Task: estimate the r2SCAN result for RuAl (ruthenium monoaluminide) (Pm-3m, #221) (remark: not checked against measurements).
Answer: bulk ballistic conductance per area at 300 K (along [011]) 1.36 ×10¹⁵ S/m²